reactant complex of the gas-phase abstraction Ni(Me-amd)2 + H → Ni(CH3NC(CH3)NCH2)(Me-amd) + H2, doublet; Me-amd: N,N'-dimethylacetamidinate / ωB97X-D3(BJ) / ΔS with respect to the free reactants at 298 K and 1 bar -90.2 J/(mol K) / d(Ni–H) of the additional bond between the reactants 1.44 Å / Mayer bond order of the additional Ni–H bond between the two reactants 0.91 / Hirshfeld partial charge summed over the first reactant's atoms 0.05 e / total spin population on the atoms of the first reactant 1.05
exit-channel complex of the gas-phase MoO2F2 + SiCl3 → MoO2F + SiCl3F abstraction, S = 1/2 / ωB97X-D3(BJ) / ΔS with respect to the free reactants at 298 K and 1 bar -145.3 J/(mol K) / d(Mo–Cl) of the additional bond between the reactants 2.62 Å / Mayer bond order of the additional Mo–Cl bond between the two reactants 0.35 / Hirshfeld partial charge summed over the first reactant's atoms -0.43 e / total spin population on the atoms of the first reactant 0.92
the product complex of the gas-phase ligand exchange Sn(N(CH3)2)4 + BH3 → SnH(N(CH3)2)3 + BH2N(CH3)2, singlet / ωB97X-D3(BJ) / ΔS with respect to the free reactants at 298 K and 1 bar -181.1 J/(mol K) / d(N–B) of the additional bond between the reactants 1.61 Å / Mayer bond order of the additional N–B bond between the two reactants 0.75 / Hirshfeld partial charge summed over the first reactant's atoms 0.27 e
reactant complex of the gas-phase ligand exchange Ti(CH3)Cl3 + Al(N(CH3)2)3 → Ti(N(CH3)2)Cl3 + Al(N(CH3)2)2(CH3), singlet state / ωB97X-D3(BJ) / ΔS with respect to the free reactants at 298 K and 1 bar -194.3 J/(mol K) / d(Cl–Al) of the additional bond between the reactants 2.23 Å / Mayer bond order of the additional Cl–Al bond between the two reactants 0.70 / Hirshfeld partial charge summed over the first reactant's atoms -0.07 e
the product complex of the gas-phase protolysis Ni(CH2CHCH2)2 + CH3SH → Ni(CH2CHCH2)(CH3S) + CH3CHCH2, singlet / ωB97X-D3(BJ) / ΔS with respect to the free reactants at 298 K and 1 bar -152.8 J/(mol K) / Hirshfeld partial charge summed over the first reactant's atoms 0.20 e
product complex of the gas-phase protolysis Rh(hfac)(CO)2 + HI → RhI(CO)2 + Hhfac, singlet; Hhfac: hexafluoroacetylacetone (enol), hfac: hexafluoroacetylacetonate / ωB97X-D3(BJ) / ΔS with respect to the free reactants at 298 K and 1 bar -126.8 J/(mol K) / Hirshfeld partial charge summed over the first reactant's atoms 0.13 e
intermediate species in the vapor-phase ligand exchange of NbH2Cl3 with BH3 producing NbH3Cl2 and BH2Cl, singlet, with both the reactant and the product bonds / ωB97X-D3(BJ) / ΔS with respect to the free reactants at 298 K and 1 bar -163.3 J/(mol K) / d(Nb–B) of the additional bond between the reactants 2.29 Å / Mayer bond order of the additional Nb–B bond between the two reactants 0.44 / d(Nb–H) of the additional bond between the reactants 2.08 Å / Mayer bond order of the additional Nb–H bond between the two reactants 0.20 / Hirshfeld partial charge summed over the first reactant's atoms 0.08 e
entrance-channel complex of the gas-phase Al(CH3)2Cl + SiCl(CH3)3 → Al(CH3)Cl2 + Si(CH3)4 exchange reaction, singlet state / ωB97X-D3(BJ) / ΔS with respect to the free reactants at 298 K and 1 bar -162.2 J/(mol K) / Hirshfeld partial charge summed over the first reactant's atoms -0.24 e
reactant complex of the gas-phase abstraction Ir(EtCp)(CO)2 + Cl → Ir(cyclo[C(CHCH3)CHCHCHCH])(CO)2 + HCl, S = 1/2 / ωB97X-D3(BJ) / ΔS with respect to the free reactants at 298 K and 1 bar -121.9 J/(mol K) / d(Ir–Cl) of the additional bond between the reactants 2.66 Å / Mayer bond order of the additional Ir–Cl bond between the two reactants 0.57 / Hirshfeld partial charge summed over the first reactant's atoms 0.40 e / total spin population on the atoms of the first reactant 0.70
reactant complex of the gas-phase ligand exchange MoHCp(CO)3 + AlCl3 → MoCpCl(CO)3 + AlHCl2, singlet state / ωB97X-D3(BJ) / ΔS with respect to the free reactants at 298 K and 1 bar -165.5 J/(mol K) / d(Mo–Al) of the additional bond between the reactants 3.20 Å / Mayer bond order of the additional Mo–Al bond between the two reactants 0.21 / Hirshfeld partial charge summed over the first reactant's atoms 0.35 e
reactant complex of the gas-phase protolysis MoO2(acac)2 + HCOOH → MoO2(HCOO)(acac) + Hacac, singlet; Hacac: acetylacetone (enol), acac: acetylacetonate / ωB97X-D3(BJ) / ΔS with respect to the free reactants at 298 K and 1 bar -167.6 J/(mol K) / Hirshfeld partial charge summed over the first reactant's atoms 0.07 e
entrance-channel complex of the gas-phase SnCl2 + SiH2I2 → SnClI + SiH2ClI exchange reaction, singlet state / ωB97X-D3(BJ) / ΔS with respect to the free reactants at 298 K and 1 bar -157.9 J/(mol K) / Hirshfeld partial charge summed over the first reactant's atoms -0.17 e